{"compound": "ordered Ge₀.₅SiSn₀.₅C", "space_group": "I4̄m2", "method": "GGA-PBEsol", "energy of formation [eV/atom]": 0.4}
{"compound": "Mo₂Se₈SnW", "space_group": "P3m1", "system": "in the unit cell of WMo₂VSe₈", "method": "HSE06+D3(BJ)", "density of states within about 0.4 eV of the Fermi level [states/eV per atom]": 0.157}